Calculated properties

Formula	Symmetry	Case	Functional	Remark	Result
titanium nitride (Ti₅N)	No. 15	-	r2SCAN meta-GGA	-	mean density of states in a window of roughly ±0.4 eV centred on EF 0.820 states/eV per atom
K₂RuOsO₂Cl₈	No. 2	-	DFT-LDA	doubtful: it includes the strain energy of another functional's geometry	E_form -1.4 eV atom⁻¹
Mg4Rh8AlSi3	Pm-3m	-	MACE-MPA-0 (machine-learned potential)	-	K0 178 GPa
Sc-Ni-Al compound ScNi₂Al₂	No. 129	substitutional Ta impurity at the Sc site (Ta(Sc)), sublattice concentration 1/8	DFT (PBEsol)	-	mean density of states in a window of roughly ±0.4 eV centred on EF 0.663 states/eV per atom
LaPbO2Cl	P21/m	Zr substituting for La, 1 in 6	r2SCAN meta-GGA	-	lattice constant a 6.767 Å; b 4.058 Å; lattice parameter c 8.502 Å; mean dopant-site bond length (CN = 4) 2.064 Å; lattice volume change on a per-atom basis -2.068 %
Ti₅C₄N	No. 166	substitutional Cl impurity at the C site (Cl(C)) (site 2 of 2), sublattice concentration 1/16	r2SCAN meta-GGA	-	mean density of states in a window of roughly ±0.4 eV centred on EF 0.261 states/eV per atom
potassium mercury selenide (KHgSe)	-	film with its surfaces parallel to the (001) planes, thickness: approx. 7 Å, indexing: ordered cell, substitution: Cs for outermost K	DFT-LDA	-	E_vac − E_CBM 1.7 eV
TlHCl₂	No. 11	-	rVV10	-	atomic volume 25 Å3/atom
Fr3KCl4	Cmmm	-	HSE06 hybrid DFT	-	mass density 4.120 g/cm^3; mean nearest-neighbour distance 3.423 Å; lattice constant a 9.919 Å; b 13.99 Å; lattice parameter c 4.938 Å; average bond length from Cl to its 6 closest atoms 3.501 Å
La2AgSi3	P-6m2	(11-20) surface, 6.3 Å film	r²SCAN+SOC	doubtful: it includes the strain energy of another functional's geometry	surface energy σ 1.1 J m⁻²
titanium cobalt nickel silicide (Ti₂Co₃NiSi₄)	No. 21	-	HSE06 hybrid DFT	-	E_form -0.5 eV atom⁻¹
Cu₂GeSe₃	No. 36	-	DFT (PBEsol)	-	lowest zone-center optical phonon frequency (negative if imaginary) 42.66 1/cm